Calculated properties

crystal  theory  μ [D]  HOMO level [eV]  calculated frontier orbital energy gap [eV]  ZPE correction to the electronic energy [kJ/mol]  molar entropy under standard conditions of pressure, 298 K [J/(mol K)]  harmonic frequency of the mode with the highest IR intensity [cm-1]
gaseous WCl5(NCO)  PBE0-D3(BJ)  0.61  -9.04  4.01  53.8  461  2338